Relaxed structures from a DFT study of these cases:
- an O vacancy with added 2 H near the interface of amorphous La2O3 on amorphous SiO2
- an O vacancy near the interface of amorphous La2O3 on amorphous SiO2

They can include metastable forms and reference structures, such as a clean host or a free molecule. Learned potentials proposed many of the starting structures, and made any amorphous part.

A periodic cell (H2La36O123Si35, charge +4), relaxed in HSE06:
196
Lattice="11 0 0 0 11 0 0 0 26.0342" pbc="T T T"
La 4.742 10.532 0.01
O 5.679 8.244 0.228
La 1.203 0.948 0.331
O 4.688 5.842 0.252
O 0.85 8.162 0.287
La 8.574 3.071 0.65
O 7.32 10.908 0.61
O 9.883 0.461 0.813
O 10.999 3.364 0.805
O 2.601 3.484 0.76
La 10.181 6.479 0.833
O 2.844 10.567 1.066
La 2.646 6.962 1.344
O 5.848 3.178 1.519
O 8.506 4.983 2.187
La 7.131 8.986 2.304
O 5.216 10.6 2.411
O 0.738 6.074 2.542
O 9.443 8.329 2.603
La 6.048 5.238 2.694
O 8.499 2.129 2.777
O 1.228 1.241 2.967
La 2.116 3.87 3.149
La 9.952 0.142 3.207
O 3.747 5.582 3.185
La 6.366 1.419 3.329
O 2.438 8.27 3.285
La 2.892 10.534 3.379
O 6.148 7.513 3.87
La 0.173 7.691 4.116
O 7.835 10.392 4.129
La 9.143 3.913 4.183
O 6.678 3.845 4.442
O 0.503 10.041 4.78
O 3.191 2.701 4.905
O 9.881 1.75 4.983
O 0.53 4.042 4.954
La 3.881 7.36 5.053
La 1.065 1.719 5.562
O 6.02 1.183 5.716
O 3.34 9.979 5.744
La 7.398 8.31 5.794
La 5.108 3.395 6.156
O 8.976 6.781 6.163
O 1.547 7.371 6.154
La 8.323 0.916 6.441
O 3.845 5.485 6.491
La 1.531 5.057 6.897
O 5.314 8.047 6.947
La 1.358 9.587 6.942
La 4.961 10.554 7.321
O 7.529 10.035 7.48
O 10.481 0.078 7.643
O 1.286 2.67 7.659
O 8.479 2.928 7.685
O 6.34 4.809 8.198
O 4.978 1.972 8.278
La 8.639 5.804 8.292
La 4.705 6.273 8.633
O 2.82 10.625 8.551
O 10.928 5.181 8.666
O 2.946 4.718 9.049
La 10.32 2.717 9.091
La 2.902 2.231 9.219
La 9.271 9.878 9.241
La 6.849 2.873 9.439
O 8.255 7.687 9.595
O 8.664 1.189 10.033
O 8.633 4.221 10.293
O 5.239 9.809 10.275
O 0.386 8.878 10.435
La 1.375 5.621 10.498
H 5.382 10.739 10.48
La 2.696 9.465 10.646
O 3.268 7.122 10.72
O 1.132 3.155 10.777
O 6.151 6.122 11.173
La 6.841 8.315 11.333
O 3.033 0.933 11.358
O 8.71 9.825 11.61
H 3.928 1.016 11.708
O 6.258 1.955 11.948
La 8.441 1.02 12.274
La 8.224 5.171 12.264
O 10.776 6.265 12.548
La 10.546 8.734 12.531
O 4.041 3.315 12.595
La 4.508 5.837 12.744
La 1.822 2.544 12.767
O 10.901 0.796 12.931
O 1.95 9.525 12.937
O 1.967 5.006 12.97
Si 5.511 2.835 13.107
O 8.434 7.556 13.203
O 9.125 3.149 13.251
O 6.288 4.244 13.309
Si 0.688 5.641 13.735
O 5.965 7.604 13.728
Si 2.499 10.05 14.347
O 3.939 10.853 14.279
Si 10.828 0.595 14.525
O 5.321 1.975 14.522
Si 7.399 7.593 14.471
O 6.842 10.97 14.5
O 10.913 4.486 14.582
Si 9.711 3.384 14.729
O 9.514 10.585 14.702
O 1.154 6.813 14.779
O 1.29 0.015 14.994
Si 5.301 0.426 15.018
O 10.465 2.014 15.235
O 3.72 6.243 15.274
O 7.706 6.265 15.349
O 2.802 8.778 15.278
O 7.767 8.812 15.512
Si 8.053 10.386 15.478
Si 2.45 7.264 15.648
O 8.499 3.854 15.692
O 5.82 4.667 16.107
Si 7.43 4.967 16.258
Si 4.428 5.362 16.521
O 5.273 10.914 16.565
O 8.136 0.232 16.835
O 3.263 4.298 16.864
O 2.293 7.243 17.248
O 1 3.084 17.695
O 4.7 6.425 17.705
O 7.743 5.151 17.839
O 4.113 9.004 18.041
Si 8.461 1.173 18.13
O 7.704 2.602 18.111
Si 2.439 3.682 18.117
Si 5.203 10.193 18.057
O 10.057 1.407 18.184
Si 3.585 7.5 18.233
O 3.361 2.479 18.634
O 6.603 9.532 18.603
Si 10.863 2.684 18.784
Si 8.207 3.971 18.853
O 9.818 3.903 18.975
O 4.786 0.344 19.1
O 2.089 4.81 19.219
O 7.953 0.509 19.499
Si 3.736 1.376 19.737
O 3.194 7.124 19.738
Si 7.533 10.002 19.87
O 2.439 0.549 20.238
O 0.531 2.329 20.216
O 8.958 9.263 20.181
O 7.592 4.117 20.339
Si 2.655 5.742 20.406
Si 1.114 1.052 21.034
O 4.384 2.211 20.969
O 3.877 4.899 21.035
O 0.322 8.362 21.129
O 10.96 10.933 21.052
Si 10.198 9.52 21.228
O 6.577 9.961 21.179
O 1.571 6.136 21.548
Si 4.388 3.592 21.8
Si 7.436 3.919 21.93
Si 1.339 7.634 22.154
O 2.856 8.256 22.227
O 5.865 3.901 22.335
O 1.631 1.509 22.506
O 8.05 2.513 22.483
O 8.089 5.149 22.739
O 9.548 9.5 22.706
Si 6.278 10.05 22.744
O 3.473 3.383 23.14
O 4.759 9.716 23.214
O 6.483 0.534 23.344
Si 3.81 8.425 23.494
O 7.163 8.971 23.552
Si 2.422 2.245 23.695
O 0.815 7.834 23.675
Si 7.515 1.709 23.787
O 4.72 7.165 23.935
Si 8.737 8.765 23.863
O 9.043 7.201 24.053
Si 8.267 5.779 24.208
O 8.738 0.999 24.611
O 1.294 3.036 24.592
O 3.308 1.42 24.781
O 0.839 10.358 24.774
O 6.819 2.679 24.861
Si 1.255 8.846 24.918
O 2.962 8.769 24.855
O 6.842 6.093 24.95
O 9.106 4.935 25.265
O 9.038 9.409 25.32
Si 5.503 6.911 25.356
La 4.753 3.532 25.606
O 1.235 5.541 25.846
Si 8.734 10.916 25.86
Si 1.238 3.962 25.978

A periodic cell (H2La36O123Si35, charge +3, net moment 1 μB), relaxed in HSE06:
196
Lattice="11 0 0 0 11 0 0 0 26.0342" pbc="T T T"
Si 1.493 3.846 0.018
La 4.87 10.473 0.003
O 4.755 5.79 0.172
O 0.939 8.088 0.322
O 5.778 8.159 0.308
La 1.367 0.824 0.471
La 8.743 2.998 0.642
O 7.445 10.882 0.621
La 10.52 6.169 0.685
O 10.006 0.491 0.82
O 2.798 3.259 0.835
O 0.151 3.49 0.854
O 3.006 10.391 1.106
La 2.881 7.094 1.366
O 6.143 3.303 1.464
O 8.794 5.051 2.074
O 5.361 10.7 2.398
O 0.985 6.111 2.526
La 7.174 9.111 2.507
O 8.611 2.12 2.745
La 6.461 5.384 2.657
O 9.425 8.733 2.906
O 1.346 1.004 2.977
O 4.128 5.743 2.97
La 6.374 1.67 3.163
La 9.991 0.108 3.285
La 2.699 3.885 3.252
O 2.718 8.33 3.371
La 3.149 10.627 3.465
O 6.365 7.526 4.024
O 4.218 2.341 4.147
La 9.623 3.948 4.107
La 0.22 7.679 4.071
O 6.96 3.968 4.441
O 7.66 10.599 4.463
O 0.971 3.676 4.754
O 0.374 9.975 4.868
La 3.974 7.179 4.959
O 10.008 1.746 5.058
La 1.181 1.543 5.635
O 3.444 5.011 5.594
O 10.046 5.764 5.616
La 5.235 3.582 5.962
O 1.718 7.425 6
O 3.06 10.675 5.984
La 7.368 8.549 6.082
La 8.283 1.053 6.431
La 1.303 5.189 6.635
O 6.058 1.716 6.999
O 5.279 8.04 6.972
La 1.277 9.491 6.954
O 1.615 2.804 7.587
O 8.719 3.116 7.61
O 7.377 10.258 7.649
O 10.467 0.295 7.749
La 8.874 5.566 7.784
O 8.837 7.9 7.754
La 4.774 10.531 7.816
O 5.327 4.412 8.341
O 10.844 5.107 8.623
O 2.619 9.982 8.686
O 2.667 5.622 8.82
La 10.595 2.542 8.954
La 4.695 6.796 9.1
La 9.198 9.813 9.108
La 6.888 2.788 9.188
La 3.249 3.377 9.161
O 4.714 1.398 9.408
O 8.135 4.72 9.964
O 4.955 9.131 9.953
O 8.862 1.345 10.061
H 4.399 1.083 10.269
La 1.011 6.032 10.46
O 0.2 8.442 10.514
O 1.263 3.402 10.578
La 2.468 9.433 10.803
O 3.05 7.174 11.118
O 5.964 6.662 11.168
O 8.389 9.748 11.35
O 6.473 2.42 11.593
O 4.031 3.726 11.562
O 3.211 0.705 11.743
La 6.278 8.857 11.732
La 7.891 5.308 12.055
La 8.475 1.138 12.247
Si 5.311 3.169 12.414
La 1.873 2.76 12.584
O 10.538 6.225 12.683
La 10.13 8.679 12.662
La 4.189 6.116 12.841
O 0.048 1.436 12.93
Si 4.185 0.547 13.016
O 8.842 3.359 13.15
O 1.848 5.109 13.075
O 1.404 9.488 13.076
O 5.891 4.467 13.163
O 8.048 7.547 13.281
O 4.636 2.063 13.479
Si 0.499 5.612 13.835
O 5.595 7.782 13.895
O 9.573 10.63 13.921
O 3.396 10.896 14.257
Si 10.64 0.747 14.36
Si 2.001 10.056 14.45
O 6.702 0.518 14.637
Si 9.445 3.441 14.641
O 10.812 4.348 14.59
Si 7.067 7.73 14.576
H 6.158 1.291 14.827
O 0.906 6.728 14.972
O 0.941 0.111 15.119
O 9.903 1.97 15.185
O 7.424 9.125 15.325
O 3.5 6.29 15.387
O 2.427 8.807 15.383
O 8.294 4.095 15.583
O 7.362 6.558 15.651
Si 2.197 7.274 15.788
Si 6.97 10.53 15.943
O 5.664 4.69 16.115
Si 7.25 5.096 16.319
Si 4.261 5.351 16.558
O 5.6 10.381 16.793
O 8.094 0.18 16.896
O 3.147 4.236 16.894
O 2.142 7.247 17.398
O 1.007 2.909 17.774
O 4.548 6.346 17.791
O 7.641 5.091 17.895
Si 8.43 1.083 18.189
O 7.687 2.523 18.157
Si 2.432 3.542 18.171
O 10.024 1.301 18.29
O 4.049 8.886 18.319
Si 5.279 9.918 18.314
Si 3.453 7.406 18.369
O 3.451 2.388 18.639
Si 10.838 2.581 18.849
Si 8.188 3.904 18.858
O 6.63 9.219 18.914
O 9.807 3.832 18.96
O 4.86 0.213 19.186
O 2.071 4.625 19.324
O 7.919 0.383 19.546
Si 3.807 1.282 19.755
O 3.079 6.973 19.857
Si 7.631 9.875 20.013
O 2.472 0.512 20.242
O 0.5 2.253 20.3
O 9.079 9.177 20.256
O 7.609 4.048 20.361
Si 2.618 5.568 20.511
O 4.452 2.115 20.995
Si 1.167 0.993 21.083
O 3.883 4.776 21.113
O 0.054 10.838 21.134
O 0.416 8.261 21.207
Si 10.303 9.427 21.31
O 6.745 9.896 21.36
O 1.572 5.98 21.686
Si 4.444 3.476 21.853
Si 7.482 3.859 21.949
Si 1.412 7.51 22.234
O 2.941 8.11 22.289
O 5.917 3.821 22.381
O 1.726 1.425 22.546
O 8.115 2.456 22.497
O 8.114 5.124 22.724
O 9.617 9.424 22.77
Si 6.363 10.015 22.888
O 3.572 3.245 23.213
O 4.822 9.664 23.265
O 6.513 0.518 23.453
Si 3.918 8.334 23.529
O 0.882 7.752 23.745
Si 7.611 1.664 23.823
Si 2.537 2.086 23.768
O 7.246 8.983 23.759
O 4.926 7.14 23.92
Si 8.836 8.721 23.965
O 9.117 7.146 24.088
Si 8.364 5.707 24.203
O 8.841 0.924 24.603
O 1.435 2.871 24.699
O 3.448 1.25 24.814
O 1.001 10.297 24.817
O 6.958 2.663 24.89
O 3.066 8.623 24.898
O 6.978 6.005 25.025
Si 1.36 8.774 24.963
O 9.269 4.802 25.141
Si 5.639 6.863 25.375
O 9.219 9.367 25.394
La 4.909 3.549 25.592
O 1.626 5.413 25.823
Si 8.868 10.879 25.893

A periodic cell (H2La36O123Si35, charge +2), relaxed in HSE06:
196
Lattice="11 0 0 0 11 0 0 0 26.0342" pbc="T T T"
Si 1.343 3.873 0.053
O 4.603 5.75 0.054
La 4.906 10.418 0.076
O 5.707 8.097 0.302
O 0.964 8.156 0.339
La 1.325 0.866 0.442
O 7.415 10.776 0.629
O 9.978 0.395 0.848
La 8.71 2.978 0.75
O 2.709 3.352 0.833
O 0.1 3.252 0.881
La 10.315 6.439 0.871
O 3.02 10.499 1.105
La 2.792 6.964 1.368
O 6.063 3.235 1.555
O 8.753 4.953 2.191
La 7.236 8.958 2.506
O 5.375 10.545 2.48
O 0.885 6.101 2.574
O 9.508 8.3 2.587
O 8.573 2.014 2.842
La 6.434 5.259 2.773
O 1.294 0.95 2.976
O 4.076 5.67 2.967
La 10.045 0.025 3.275
La 2.683 3.785 3.281
La 6.325 1.521 3.385
O 2.734 8.255 3.375
La 3.09 10.555 3.437
O 4.109 2.296 4.13
O 6.377 7.444 4.055
La 9.579 3.874 4.18
La 0.181 7.567 4.169
O 7.94 10.212 4.429
O 6.952 3.982 4.558
O 0.956 3.645 4.836
La 3.997 7.076 4.931
O 0.416 9.829 4.855
O 10.053 1.623 5.054
La 1.187 1.503 5.709
O 3.542 4.912 5.688
O 9.976 5.732 5.667
O 6.203 1.266 5.804
O 3.004 10.784 5.988
La 5.28 3.417 6.113
O 1.765 7.325 6.066
La 7.364 8.48 6.098
La 8.399 0.921 6.441
La 1.353 5.098 6.706
O 5.263 8.049 6.92
La 1.376 9.403 6.999
La 4.848 10.729 7.473
O 8.633 3.007 7.615
O 1.404 2.741 7.708
La 8.771 5.552 7.75
O 7.287 10.272 7.701
O 10.56 10.973 7.729
O 8.748 7.846 7.858
O 6.146 4.88 8.113
O 4.937 1.997 8.27
O 10.865 5.228 8.614
O 3.061 9.568 8.583
O 2.868 5.363 8.845
La 4.79 6.634 8.867
La 10.503 2.796 9.188
La 9.256 9.761 9.164
La 3.091 2.942 9.31
La 6.96 2.889 9.275
O 8.854 1.332 10.084
O 8.509 4.459 10.122
La 1.176 6.05 10.402
O 0.197 8.691 10.512
O 1.113 3.7 10.699
La 2.479 9.8 10.744
O 2.503 1.205 10.814
O 4.969 10.33 10.828
H 4.99 0.283 10.957
O 6.191 6.812 10.964
O 3.247 7.327 11.073
O 4.123 3.762 11.497
O 8.461 9.778 11.477
O 6.39 2.244 11.614
La 6.416 8.824 11.85
La 8.094 5.378 12.074
La 8.517 1.155 12.257
Si 5.356 3.192 12.402
La 1.966 2.606 12.502
O 10.657 6.287 12.593
La 4.21 6.123 12.727
La 10.271 8.761 12.691
O 10.984 1.505 12.929
O 6.041 4.53 12.986
O 1.517 9.661 13.04
O 1.947 5.11 13.112
O 8.82 3.403 13.223
O 8.175 7.585 13.383
O 4.575 2.319 13.582
Si 0.583 5.667 13.78
O 5.693 7.698 13.889
O 9.621 10.69 14.032
O 3.497 0.066 14.138
Si 10.677 0.844 14.391
Si 2.124 10.211 14.41
O 10.771 4.528 14.61
Si 7.137 7.735 14.632
O 6.13 0.421 14.663
Si 4.633 1.105 14.67
Si 9.47 3.534 14.689
O 0.976 6.883 14.843
O 1.058 0.266 15.081
O 9.991 2.085 15.237
O 2.542 8.936 15.326
O 7.362 9.192 15.318
O 3.529 6.367 15.367
O 8.312 4.15 15.663
Si 2.249 7.396 15.707
O 7.428 6.629 15.766
Si 6.766 10.547 15.923
H 4.297 1.632 15.991
O 5.669 4.785 16.135
Si 7.263 5.151 16.387
Si 4.251 5.434 16.56
O 7.888 0.384 16.715
O 3.144 4.313 16.925
O 5.506 10.259 16.89
O 2.111 7.36 17.316
O 0.996 2.921 17.729
O 4.497 6.438 17.799
O 7.606 5.144 17.974
Si 8.344 1.151 18.064
O 9.947 1.348 18.13
O 7.611 2.588 18.179
Si 2.414 3.555 18.163
Si 3.356 7.45 18.375
Si 5.217 9.898 18.442
O 3.943 8.929 18.481
O 3.432 2.383 18.597
Si 10.795 2.576 18.767
O 9.789 3.843 18.916
Si 8.169 3.935 18.901
O 6.553 9.184 19.049
O 4.854 0.251 19.243
O 7.903 0.356 19.383
O 2.024 4.562 19.371
Si 3.782 1.328 19.77
O 2.901 6.961 19.815
Si 7.627 9.92 20.028
O 0.412 2.201 20.223
O 2.451 0.554 20.255
O 9.064 9.208 20.261
O 7.652 4.043 20.423
Si 2.55 5.559 20.527
O 4.411 2.199 20.982
Si 1.128 1.018 21.079
O 3.88 4.855 21.101
O 0.37 8.235 21.215
O 0.06 10.823 21.162
Si 10.286 9.424 21.33
O 6.825 10.125 21.407
O 1.518 5.954 21.718
Si 4.416 3.55 21.862
Si 7.473 3.814 22.006
Si 1.37 7.496 22.253
O 2.9 8.091 22.262
O 5.897 3.853 22.383
O 1.664 1.53 22.521
O 8.035 2.369 22.517
O 8.159 5.01 22.828
O 9.586 9.416 22.776
Si 6.332 10.069 22.908
O 4.785 9.672 23.148
O 3.518 3.332 23.197
Si 3.893 8.354 23.486
O 6.417 0.524 23.607
O 7.205 8.997 23.738
Si 2.474 2.186 23.762
O 0.86 7.768 23.76
Si 7.57 1.646 23.901
O 4.907 7.166 23.87
O 9.044 7.122 24.044
Si 8.788 8.696 23.951
Si 8.333 5.677 24.284
O 8.803 0.871 24.633
O 1.366 2.968 24.676
O 3.381 1.341 24.8
O 0.979 10.324 24.785
O 6.978 2.695 24.945
O 3.061 8.668 24.859
O 6.908 5.982 25.03
Si 1.357 8.809 24.962
O 9.223 4.881 25.324
Si 5.552 6.823 25.342
O 9.194 9.304 25.389
La 4.856 3.472 25.692
O 1.347 5.45 25.932
Si 8.84 10.812 25.913

A periodic cell (H2La36O123Si35, charge +2), relaxed in HSE06:
196
Lattice="11 0 0 0 11 0 0 0 26.0342" pbc="T T T"
O 4.55 5.824 0.025
La 4.93 10.488 0.032
Si 1.384 3.879 0.073
O 5.69 8.149 0.292
O 0.974 8.197 0.315
La 1.342 0.856 0.478
O 7.423 10.82 0.608
La 8.764 3.014 0.793
O 2.752 3.346 0.847
O 9.979 0.432 0.878
O 0.144 3.257 0.911
La 10.37 6.463 0.871
O 3.059 10.482 1.108
La 2.854 7.139 1.388
O 6.064 3.36 1.569
O 8.848 4.927 2.265
O 5.416 10.681 2.442
O 9.431 8.221 2.523
La 7.226 9.041 2.535
O 0.986 6.218 2.589
La 6.488 5.402 2.783
O 8.566 2.028 2.921
O 1.272 0.826 2.987
O 4.131 5.772 2.959
La 10.072 0.024 3.327
La 6.309 1.681 3.319
La 2.675 3.988 3.263
O 2.972 8.374 3.37
La 3.229 10.614 3.435
O 6.388 7.527 4.092
La 10.989 7.475 4.213
O 3.8 2.245 4.27
La 9.555 3.827 4.272
O 7.969 10.178 4.492
O 6.78 4.119 4.555
O 0.915 3.749 4.753
O 0.214 9.68 4.901
La 4 7.126 4.978
O 10.182 1.598 5.141
La 1.449 1.584 5.546
O 6.362 1.49 5.608
O 3.475 4.942 5.611
O 9.917 5.739 5.703
O 1.702 7.314 5.965
La 5.161 3.381 6.117
La 7.386 8.468 6.141
O 2.967 10.682 6.15
La 8.355 0.905 6.38
La 1.334 5.135 6.687
O 5.315 7.997 7.038
La 1.267 9.383 6.965
O 1.652 2.761 7.569
O 8.611 3.017 7.625
O 7.29 10.266 7.704
La 8.813 5.545 7.836
O 8.851 7.864 7.872
La 4.767 10.42 7.908
O 10.634 0.129 7.994
O 4.982 1.757 8.319
O 5.465 4.57 8.366
O 10.814 5.041 8.614
O 2.891 8.981 8.579
O 2.668 5.453 8.837
La 10.642 2.464 8.915
La 4.566 6.742 9.012
La 3.325 3.163 9.17
La 9.217 9.771 9.22
La 6.931 2.842 9.289
O 8.901 1.389 10.112
O 8.172 4.714 10.062
O 4.849 9.813 10.345
La 1.028 5.861 10.452
O 1.22 3.423 10.565
O 0.075 8.596 10.566
O 2.9 1.031 10.75
La 2.404 9.427 10.725
H 3.82 0.728 10.777
O 3.009 7.163 11.138
O 5.939 6.833 11.152
O 4.117 3.74 11.53
O 8.385 9.822 11.482
O 6.427 2.279 11.663
La 6.24 8.979 11.83
La 7.958 5.419 12.106
La 8.558 1.197 12.265
Si 5.349 3.177 12.444
La 2.022 2.599 12.457
O 10.574 6.228 12.633
La 10.167 8.726 12.72
La 4.208 6.123 12.786
O 0.069 1.509 12.943
O 1.462 9.608 13.029
O 5.979 4.506 13.1
O 1.838 4.987 13.087
O 8.839 3.442 13.217
O 8.094 7.585 13.377
O 4.545 2.26 13.576
Si 0.524 5.618 13.804
O 5.605 7.774 13.938
O 9.636 10.707 14.006
O 3.479 10.998 14.069
Si 10.705 0.841 14.389
Si 2.098 10.161 14.383
Si 7.069 7.751 14.63
O 6.091 0.363 14.656
Si 4.593 1.036 14.653
Si 9.445 3.532 14.706
O 10.728 4.541 14.716
O 0.984 6.849 14.817
O 1.064 0.226 15.088
O 9.981 2.071 15.216
O 2.54 8.897 15.304
O 3.511 6.322 15.376
O 7.375 9.177 15.361
O 8.26 4.106 15.673
O 7.362 6.6 15.73
Si 2.238 7.364 15.702
Si 6.758 10.535 15.935
H 4.221 1.541 15.973
O 5.641 4.741 16.173
Si 7.232 5.135 16.389
Si 4.231 5.408 16.583
O 7.868 0.428 16.684
O 5.517 10.253 16.926
O 3.116 4.299 16.952
O 2.094 7.349 17.31
O 0.984 2.902 17.751
O 4.48 6.433 17.803
O 7.604 5.156 17.973
Si 8.321 1.167 18.052
O 9.923 1.356 18.135
O 7.592 2.601 18.208
Si 2.397 3.538 18.19
Si 3.337 7.444 18.373
O 3.921 8.924 18.481
Si 5.204 9.884 18.471
O 3.425 2.375 18.621
Si 10.776 2.573 18.785
O 9.779 3.849 18.929
Si 8.16 3.953 18.913
O 6.522 9.156 19.103
O 4.838 0.235 19.273
O 7.87 0.335 19.341
O 2.003 4.545 19.399
Si 3.776 1.323 19.796
O 2.882 6.95 19.811
Si 7.623 9.918 20.031
O 0.389 2.198 20.242
O 2.441 0.558 20.281
O 9.066 9.215 20.253
O 7.651 4.08 20.44
Si 2.542 5.553 20.537
O 4.415 2.196 21.002
Si 1.117 1.024 21.102
O 3.876 4.851 21.105
O 0.374 8.241 21.196
O 0.052 10.828 21.185
Si 10.283 9.423 21.327
O 6.868 10.178 21.426
O 1.525 5.967 21.735
Si 4.417 3.553 21.875
Si 7.473 3.849 22.023
Si 1.38 7.519 22.239
O 2.907 8.123 22.239
O 5.895 3.873 22.398
O 1.662 1.543 22.538
O 8.04 2.41 22.54
O 9.583 9.395 22.771
O 8.147 5.046 22.856
Si 6.351 10.11 22.916
O 4.796 9.719 23.122
O 3.523 3.337 23.212
Si 3.903 8.4 23.458
O 6.436 0.558 23.633
O 0.865 7.805 23.742
Si 2.486 2.184 23.78
O 4.927 7.22 23.843
O 7.207 9.032 23.758
Si 7.588 1.686 23.928
Si 8.788 8.72 23.972
O 9.029 7.145 24.107
Si 8.313 5.7 24.321
O 8.836 0.918 24.641
O 1.387 2.969 24.701
O 3.402 1.334 24.806
O 3.067 8.716 24.826
O 0.984 10.366 24.777
Si 1.365 8.849 24.937
O 6.997 2.724 24.985
O 6.876 5.993 25.052
Si 5.533 6.876 25.332
O 9.201 4.903 25.362
O 9.22 9.354 25.387
La 4.875 3.563 25.688
Si 8.858 10.855 25.918
O 1.379 5.455 25.96

A periodic cell (H2La36O123Si35, charge +1, net moment 1 μB), relaxed in HSE06:
196
Lattice="11 0 0 0 11 0 0 0 26.0342" pbc="T T T"
La 4.924 10.474 0.034
Si 1.363 3.871 0.072
O 5.667 8.132 0.268
O 0.939 8.193 0.298
La 1.336 0.843 0.469
O 7.414 10.801 0.572
La 8.736 3 0.802
O 2.73 3.337 0.844
O 9.966 0.426 0.853
O 0.12 3.237 0.894
La 10.337 6.453 0.893
O 3.039 10.434 1.071
La 2.813 7.131 1.37
O 6.049 3.371 1.571
O 8.838 4.925 2.236
O 5.402 10.684 2.421
O 9.429 8.177 2.531
La 7.239 9.06 2.527
O 0.958 6.191 2.575
La 6.497 5.43 2.769
O 1.268 0.811 2.946
O 8.545 2.029 2.911
O 4.137 5.809 2.929
La 10.062 0.055 3.31
La 2.73 4.003 3.267
La 6.272 1.693 3.372
O 2.81 8.35 3.371
La 3.208 10.595 3.418
O 6.361 7.554 4.057
O 3.828 2.247 4.204
La 0.047 7.49 4.232
La 9.576 3.869 4.264
O 7.937 10.204 4.45
O 6.856 4.153 4.52
O 0.976 3.792 4.769
O 0.13 9.702 4.917
La 3.974 7.181 4.969
O 10.229 1.646 5.071
La 1.481 1.631 5.515
O 3.544 4.981 5.621
O 6.379 1.56 5.65
O 9.926 5.758 5.68
O 2.96 10.651 5.949
O 1.714 7.361 6.089
La 7.358 8.486 6.12
La 5.308 3.526 6.186
La 8.425 0.915 6.362
La 1.4 5.132 6.74
O 5.202 8.137 6.91
La 1.215 9.493 6.97
O 1.608 2.699 7.599
O 8.697 2.995 7.604
O 7.323 10.293 7.638
La 8.775 5.537 7.845
La 4.754 10.458 7.786
O 10.469 0.155 7.905
O 8.765 7.851 7.874
O 6.19 4.89 8.068
O 5.019 1.959 8.299
O 10.892 5.058 8.616
O 2.673 9.913 8.661
O 2.866 5.277 8.839
La 10.591 2.489 8.95
La 4.807 6.713 9.014
La 9.163 9.763 9.199
La 7.015 2.882 9.294
La 3.202 2.971 9.281
O 5.086 9.051 9.789
O 8.843 1.384 10.11
O 8.387 4.604 10.134
La 1.083 5.817 10.458
O 1.197 3.361 10.646
O 0.142 8.597 10.572
La 2.499 9.42 10.806
O 2.996 1.025 11.03
O 3.011 7.111 11.047
O 5.967 6.583 11.14
H 3.885 0.804 11.347
O 8.402 9.855 11.474
O 6.411 2.32 11.646
O 4.101 3.759 11.554
La 6.291 8.823 11.648
La 7.981 5.378 12.132
La 8.494 1.166 12.28
Si 5.335 3.192 12.46
La 1.99 2.607 12.602
O 10.603 6.224 12.635
La 10.188 8.74 12.683
La 4.211 6.115 12.768
O 0.046 1.496 13.023
O 1.857 4.998 13.129
O 1.454 9.671 13.071
O 5.974 4.491 13.157
O 8.818 3.398 13.255
O 8.147 7.574 13.373
O 4.532 2.265 13.583
Si 0.524 5.616 13.821
O 5.651 7.689 13.881
O 9.555 10.702 14.023
O 3.376 0.128 14.281
Si 10.635 0.81 14.445
Si 2.053 10.187 14.458
Si 7.091 7.74 14.597
O 6.088 0.409 14.7
Si 4.598 1.097 14.72
Si 9.435 3.509 14.731
O 10.735 4.505 14.706
O 0.966 6.832 14.859
O 0.945 0.157 15.192
O 9.94 2.054 15.283
O 2.518 8.896 15.333
O 7.337 9.17 15.345
O 3.509 6.333 15.396
O 8.269 4.118 15.697
O 7.386 6.611 15.733
Si 2.228 7.363 15.72
Si 6.736 10.523 15.933
H 4.335 1.691 16.031
O 5.645 4.758 16.191
Si 7.237 5.153 16.392
Si 4.231 5.415 16.591
O 7.85 0.371 16.736
O 5.476 10.237 16.909
O 3.117 4.3 16.958
O 2.085 7.342 17.332
O 0.979 2.888 17.749
O 4.474 6.428 17.825
O 7.605 5.164 17.981
Si 8.308 1.154 18.072
O 9.913 1.337 18.154
O 7.59 2.598 18.196
Si 2.389 3.536 18.188
Si 3.328 7.438 18.388
O 3.916 8.916 18.514
Si 5.193 9.881 18.458
O 3.416 2.377 18.63
Si 10.771 2.56 18.784
O 9.778 3.839 18.925
Si 8.158 3.949 18.904
O 6.532 9.171 19.064
O 4.834 0.234 19.264
O 7.859 0.366 19.393
O 1.98 4.541 19.394
Si 3.77 1.315 19.793
O 2.869 6.941 19.824
Si 7.613 9.919 20.023
O 0.387 2.189 20.241
O 9.061 9.219 20.227
O 2.435 0.545 20.276
O 7.648 4.071 20.431
Si 2.523 5.541 20.537
O 4.409 2.18 21.005
Si 1.113 1.014 21.101
O 3.856 4.832 21.098
O 0.354 8.227 21.179
O 0.049 10.815 21.185
Si 10.27 9.415 21.312
O 6.838 10.115 21.415
O 1.505 5.954 21.734
Si 4.407 3.54 21.872
Si 7.464 3.842 22.013
Si 1.358 7.51 22.23
O 2.882 8.119 22.226
O 5.886 3.87 22.381
O 1.659 1.535 22.533
O 8.03 2.404 22.529
O 9.551 9.381 22.746
O 8.136 5.039 22.843
Si 6.328 10.093 22.91
O 4.772 9.711 23.118
O 3.515 3.328 23.208
Si 3.879 8.389 23.448
O 6.419 0.553 23.594
O 0.834 7.799 23.726
Si 2.477 2.178 23.78
O 4.91 7.211 23.815
O 7.187 9.03 23.765
Si 7.572 1.673 23.913
Si 8.77 8.708 23.959
O 9.002 7.134 24.087
Si 8.293 5.688 24.314
O 8.823 0.897 24.607
O 1.376 2.964 24.692
O 3.392 1.327 24.803
O 3.039 8.688 24.813
O 0.971 10.36 24.75
Si 1.339 8.841 24.924
O 6.975 2.7 24.975
O 6.85 5.977 25.032
Si 5.505 6.861 25.309
O 9.178 4.891 25.354
O 9.223 9.343 25.366
La 4.86 3.549 25.707
Si 8.851 10.845 25.891
O 1.358 5.446 25.952
O 4.513 5.812 26.021
